DFT results

Q: What does PBEsol ΔSCF on HSE06 geometries give for an O atom (bonded to 3 Al at 1.75 to 1.95 Å; 2.4 Å from the defect's centre; 4.5 Å into the amorphous Al2O3 from the other interface) at interstitial H (charge -1; 4.7 Å into the amorphous Al2O3 from the interface) in a stack of a-HfO2/a-Al2O3 stack (remark: atoms' shifts narrowly missed their lab check; one small model of the interface)?
A: The O 1s binding energy shift relative to the average inside the defect-free amorphous Al2O3 is -0.68 eV, the initial-state contribution to the O 1s core-level shift relative to the mean line position inside defect-free amorphous Al2O3 is -0.72 eV and the final-state contribution to the O 1s core-level shift relative to the mean line inside defect-free amorphous Al2O3 is 0.04 eV.